ωB97M-V/SMD//B3LYP-D4 predicts that the aqueous cleavage of the Hf-O bond of Hf(OH)3-OAl(OH)2(H2O) (a cluster model of doped or mixed HfO2) by HCl (3 additional explicit water molecules, 1 M preassociated etchant, direct pathway without adduct formation) (remark: this method missed its lab check; the change with temperature is unreliable; the metal has fewer neighbors than in many solids, so may react far more easily than its film; the metal may hold too few waters; ωB97M-V's barriers on metals are below measured ones; forms with a further bridge, which can be much lower, were left out) has a Gibbs energy barrier at 80 °C (largest rise from the reactants or any minimum reached first, even off the path) of 53.5 kJ/mol and a log10 of the Eyring rate per bond in s⁻¹ (80 °C, 1 mol/L of preassociated etchant) of 5.0. ωB97M-V/SMD//B3LYP-D4 predicts that Si-C bond cleavage of the SiF3-CH2NH2 cluster by the OH⁻ anion in aqueous solution (pristine or plasma-exposed low-k film model) (3 additional explicit H₂O, etchant at 1 mol L⁻¹, associative reaction path) (remark: this method missed its lab check; the change with temperature is unreliable) has a Gibbs energy barrier at 80 °C (largest rise from the reactants or any minimum reached first) of 109.7 kJ/mol and a log10 of the Eyring rate per bond in s⁻¹ (80 °C, 1 mol/L of etchant) of -3.4. ωB97M-V/SMD//B3LYP-D4 predicts that the attack of the HO2⁻ anion on the Si-N bond of the silicon nitride model cluster Si(NHSiH3)F2-NHSiH3 in aqueous solution, cleaving it with the O-O bond of the anion preserved (3 additional explicit H₂O, etchant at 1 mol L⁻¹, associative reaction path) (remark: this method missed its lab check; the change with temperature is unreliable; ωB97M-V's Si-N barriers are far below those from measured etch rates) has a Gibbs energy barrier at 80 °C (largest rise from the reactants or any minimum reached first) of 44.6 kJ/mol and a log10 of the Eyring rate per bond in s⁻¹ (80 °C, 1 mol/L of etchant) of 6.3. ωB97M-V/SMD//B3LYP-D4 gives the aqueous cleavage of the Ta-N bond of TaO(OH)2-NHTaO(OH)2 (a cluster model of the oxidised surface of a nitride of Ta) by HF2⁻ (3 further explicit waters, etchant at 1 mol/L, a path on which the metal first binds the new group) (remark: this method missed its lab check; the change with temperature is unreliable; the metal has fewer neighbors than in many solids, so may react far more easily than its film; the metal may hold too few waters; ωB97M-V's barriers on metals are below measured ones; forms with a further bridge, which can be much lower, were left out) a Gibbs energy barrier at 80 °C (largest rise from the reactants or any minimum reached first) of 46.0 kJ/mol and a log10 of the Eyring rate per bond in s⁻¹ (80 °C, 1 mol/L of etchant) of 6.1. ωB97M-V/SMD//B3LYP-D4 predicts that the aqueous cleavage of the W-O bond of WO2(OH)-OWO2OH (a cluster model of WO3) by HF2⁻ (4 further explicit waters, etchant at 1 mol/L, a path on which the metal first binds the new group) (remark: this method missed its lab check; the change with temperature is unreliable; the metal has fewer neighbors than in many solids, so may react far more easily than its film; the metal may hold too few waters; ωB97M-V's barriers on metals are below measured ones; forms with a further bridge, which can be much lower, were left out) has a Gibbs energy barrier at 80 °C (largest rise from the reactants or any minimum reached first) of 57.8 kJ/mol and a log10 of the Eyring rate per bond in s⁻¹ (80 °C, 1 mol/L of etchant) of 4.3. ωB97M-V/SMD//B3LYP-D4 predicts that cleavage of the Si–C bond of Si(OH)2F–CH3, a molecular model of a low-κ organosilicate dielectric, by a pair of HF molecules in water (3 additional explicit water molecules, 1 M preassociated etchant, associative pathway) (remark: this method missed its lab check; the change with temperature is unreliable; B3LYP-D4 and ωB97M-V disagree, so the saddle may be misplaced) has a Gibbs energy barrier at 80 °C (largest rise from the reactants or any minimum reached first) of 148.3 kJ/mol and a log10 of the Eyring rate per bond in s⁻¹ (80 °C, 1 mol/L of preassociated etchant) of -9.1. ωB97M-V/SMD//B3LYP-D4 gives the aqueous cleavage of the Si-C bond of Si(OH)2F-CH2SiH3 (a cluster model of SiC or SiCO) by F⁻ with NH4⁺ (3 additional explicit water molecules, 1 M preassociated etchant, associative pathway) (remark: this method missed its lab check; the change with temperature is unreliable) a Gibbs energy barrier at 80 °C (largest rise from the reactants or any minimum reached first) of 159.7 kJ/mol and a log10 of the Eyring rate per bond in s⁻¹ (80 °C, 1 mol/L of preassociated etchant) of -10.8. ωB97M-V/SMD//B3LYP-D4 gives aqueous-phase Al–N bond scission by HF + H3O⁺ in the AlN model cluster AlCl2(H2O)-NHAl(OH)2(H2O) (1 M pre-complexed etchant, +3 explicit H2O, new metal-ligand bond forms first) (remark: this method missed its lab check; the change with temperature is unreliable; the metal has fewer neighbors than in many solids, so may react far more easily than its film; the metal may hold too few waters; ωB97M-V's barriers on metals are below measured ones; forms with a further bridge, which can be much lower, were left out) a Gibbs energy barrier at 80 °C (largest rise from the reactants or any minimum reached first) of 59.1 kJ/mol and a log10 of the Eyring rate per bond in s⁻¹ (80 °C, 1 mol/L of preassociated etchant) of 4.1. ωB97M-V/SMD//B3LYP-D4 gives the aqueous cleavage of the Si-O bond of Si(OH)3-OPO(OH)2 (a cluster model of phosphosilicate glass) by HF with HCl (3 additional explicit water molecules, 1 M preassociated etchant, associative pathway) (remark: this method missed its lab check; the change with temperature is unreliable) a Gibbs energy barrier at 80 °C (largest rise from the reactants or any minimum reached first) of 41.1 kJ/mol and a log10 of the Eyring rate per bond in s⁻¹ (80 °C, 1 mol/L of preassociated etchant) of 6.8. ωB97M-V/SMD//B3LYP-D4 gives the aqueous Ge(SiH3)3-OH + HCl reaction (Ge–O cleavage, SiGe cluster model) (3 additional explicit water molecules, 1 M preassociated etchant, associative pathway) (remark: this method missed its lab check; the change with temperature is unreliable) a Gibbs energy barrier at 80 °C (largest rise from the reactants or any minimum reached first) of 26.5 kJ/mol and a log10 of the Eyring rate per bond in s⁻¹ (80 °C, 1 mol/L of preassociated etchant) of 8.9. ωB97M-V/SMD//B3LYP-D4 gives the reaction in water of the OH⁻ anion with the silicon nitride model compound SiF3-NHSiH3 to break the Si–N bond (4 additional explicit H₂O, etchant at 1 mol L⁻¹, associative reaction path) (remark: this method missed its lab check; the change with temperature is unreliable; ωB97M-V's Si-N barriers are far below those from measured etch rates) a Gibbs energy barrier at 80 °C (largest rise from the reactants or any minimum reached first) of 60.3 kJ/mol and a log10 of the Eyring rate per bond in s⁻¹ (80 °C, 1 mol/L of etchant) of 3.9. ωB97M-V/SMD//B3LYP-D4 predicts that the wet chemical oxidation of the Si-Si bond of Si(SiH3)3-SiH3 (Si cluster model) with aqueous H2SO5 (3 more explicit waters, c(etchant) = 1 mol/L, etchant preassembled, oxidation in one step) (remark: this method missed its lab check; the change with temperature is unreliable) has a Gibbs energy barrier at 80 °C (largest rise from the reactants or any minimum reached first) of 143.1 kJ/mol, a log10 of the Eyring rate per bond in s⁻¹ (80 °C, 1 mol/L of preassociated etchant) of -8.3, a Gibbs energy barrier at 130 °C (largest rise from the reactants or any minimum reached first) of 152.7 kJ/mol and a log10 of the Eyring rate per bond in s⁻¹ (130 °C, 1 mol/L of preassociated etchant) of -6.9. ωB97M-V/SMD//B3LYP-D4 gives aqueous H3PO4 attack on the Sn-O bond joining Sn(OH)3 and OZn(OH)(H2O)2 in a cluster model of an In/Ga/Zn/Sn oxide like IGZO or ITO (extra explicit waters: 3, etchant: 1 M, path: new group binds to the metal first) (remark: this method missed its lab check; the change with temperature is unreliable; the metal has fewer neighbors than in many solids, so may react far more easily than its film; the metal may hold too few waters; ωB97M-V's barriers on metals are below measured ones; forms with a further bridge, which can be much lower, were left out) a Gibbs energy barrier at 80 °C (largest rise from the reactants or any minimum reached first) of 41.9 kJ/mol, a log10 of the Eyring rate per bond in s⁻¹ (80 °C, 1 mol/L of etchant) of 6.7, a Gibbs energy barrier at 160 °C (largest rise from the reactants or any minimum reached first) of 42.9 kJ/mol and a log10 of the Eyring rate per bond in s⁻¹ (160 °C, 1 mol/L of etchant) of 7.8. ωB97M-V/SMD//B3LYP-D4 gives the aqueous reaction of the HF2⁻ ion with B(OH)2-OSi(OH)3 (a model cluster for borosilicate glass) that breaks the B–O bond (1 further explicit water, etchant at 1 mol/L, associative path) (remark: this method missed its lab check; the change with temperature is unreliable; with so few waters the barrier may be far off) a Gibbs energy barrier at 80 °C (largest rise from the reactants or any minimum reached first) of 55.3 kJ/mol and a log10 of the Eyring rate per bond in s⁻¹ (80 °C, 1 mol/L of etchant) of 4.7. ωB97M-V/SMD//B3LYP-D4 gives the aqueous cleavage of the Si-H bond of Si(OH)-H on an edge of a ten-atom cage cut from silicon and capped with H, as on a (100) face (a cluster model of silicon) by HF2⁻ with NH4⁺ (3 additional explicit water molecules, 1 M preassociated etchant, direct pathway without adduct formation) (remark: this method missed its lab check; the change with temperature is unreliable) a Gibbs energy barrier at 80 °C (largest rise from the reactants or any minimum reached first) of 104.7 kJ/mol and a log10 of the Eyring rate per bond in s⁻¹ (80 °C, 1 mol/L of preassociated etchant) of -2.6. ωB97M-V/SMD//B3LYP-D4 predicts that the aqueous cleavage of the Si-O bond of Si(OH)2-O in the ring Si(OH)2O(SiH2O)2 (a cluster model of strained SiO2) by HF with H3PO4 (3 further explicit waters, etchant at 1 mol/L, its parts already together, associative path) (remark: this method missed its lab check; the change with temperature is unreliable) has a Gibbs energy barrier at 80 °C (largest rise from the reactants or any minimum reached first) of 64.2 kJ/mol, a log10 of the Eyring rate per bond in s⁻¹ (80 °C, 1 mol/L of preassociated etchant) of 3.4, a Gibbs energy barrier at 160 °C (largest rise from the reactants or any minimum reached first) of 81.3 kJ/mol and a log10 of the Eyring rate per bond in s⁻¹ (160 °C, 1 mol/L of preassociated etchant) of 3.2.